Simulation summary

Task: estimate the HISS result for N_Ge at a Ge dangling-bond site backed by three Ge atoms near the Ge(001)/Al2O3 interface (0.3 Å beneath the top (001) surface of Ge in contact with Al2O3, interface 1) (remark: one site in one model; a metastable level in HSE06; the defect moves or rebonds away from this site; the same calculation in HSE06 missed its lab check).
Answer: energy of the +2/+1 charge transition level above the valence-band maximum of germanium 0.12 eV

Task: estimate the HISS result for H interstitial near the Ge(001) interface with GeO2 (within amorphous GeO2, 3.7 Å off interface 1, attached to 1 O in charge state q = +1, to 1 O in charge state q = -1) (remark: one site in one model; one charge is only metastable; the H stays a proton, with its electrons on the stack's own atoms; the same calculation in HSE06 missed its lab check).
Answer: energy of the 0/-1 charge transition level above the valence-band maximum of germanium 0.95 eV